We ran DFT-PBEsol on CsKC2N10O4 [P1] (remark: doubtful) and found that its effective mass of electrons is 7.83 m_e.

We ran HISS on In4GaP4As [Imm2] and found that its effective mass of electrons is 0.10 m_e.

When Li2RaGeTe4 [I-42m] is calculated with MS0, the effective mass of electrons is 0.35 m_e.

When SrAu2SiTe3Se [P1] is calculated with DFT-PBEsol, the effective mass of electrons is 0.46 m_e.

When PbMn2I6 [C2/m] is calculated with r2SCAN+rVV10, the effective mass of electrons is 1.30 m_e.

We ran r2SCAN+D3(BJ) on ThOI2 [R3m] and found that its effective mass of electrons is 0.70 m_e.

We ran HSE06+D3(BJ) on ordered HfS1.4Se0.6 [Cm] (remark: doubtful) and found that its effective mass of electrons is 0.57 m_e.

When YBiO4 [I41/amd] is calculated with TASK, the effective mass of electrons is 0.38 m_e.

We ran optPBE-vdW on RbMgCrBr6 [P312] and found that its effective mass of electrons is 6.32 m_e.

We ran SOGGA11 on Zn2SnGeAs4 [I-4] and found that its effective mass of electrons is 0.03 m_e.

When RbAgH2Br4 [I222] is calculated with HISS, the effective mass of electrons is 0.38 m_e.

We ran rSCAN on PbCdSe2 [P63mc] and found that its effective mass of electrons is 0.29 m_e.

When CaAg2GeS4 [I222] is calculated with HSE12s, the effective mass of electrons is 0.26 m_e.

We ran PBEsol+D3(BJ) on AgAsO3 [C2/m] (remark: doubtful: the gap is so narrow that the bands may be inverted) and found that its effective mass of electrons is 0.22 m_e.

When Ca2SnSiO6 [C2/m] is calculated with mBEEF, the effective mass of electrons is 0.45 m_e.

We ran r2SCAN+SOC on PbCd3S4 [Cm] and found that its effective mass of electrons is 0.52 m_e.

We ran MS1 on SrZnO2 (strontium zinc oxide) [P3121] and found that its effective mass of electrons is 0.38 m_e.

We ran optB88-vdW on a sheet of AlCl3 [R-3] (2 layers) (remark: doubtful) and found that its effective mass of electrons is 1.30 m_e.

We ran r2SCAN+D3(BJ) on a sheet of CdI2 [P-3m1] (3 layers) and found that its effective mass of electrons is 0.45 m_e.

When ordered W0.5Mo0.5O3 [Pm] is calculated with rev-vdW-DF2 (remark: doubtful), the effective mass of electrons is 0.74 m_e.

We ran mBJ on BaSrPbS4 [P21/m] (remark: doubtful) and found that its effective mass of electrons is 1.24 m_e.

When CsRbCdNiF6 [F-43m] is calculated with LMBJ (remark: not the ground state), the effective mass of electrons is 0.63 m_e.

We ran DFT-r2SCAN on Ba2SiTe4 [Ama2] and found that its effective mass of electrons is 0.41 m_e.

When MgHg2Se3 [Imm2] is calculated with OFR2 (remark: doubtful: the gap is so narrow that the bands may be inverted), the effective mass of electrons is 0.04 m_e.